At the GGA-PBEsol level, InAg$_{3}$Au$_{2}$ (P$\bar{6}$m2) shows a lowest zone-center optical phonon frequency (negative if imaginary) of 29.41 cm^-1, a basal-plane ρ$_{e}$-ph at room temperature of 5.631 μΩ cm, a phonon resistivity ρ$_{ph}$ parallel to c at room temperature of 5.312 μΩ cm, an electron-phonon coupling constant λ of 0.253 and a 300 K electron mean free path of 21.55 nm.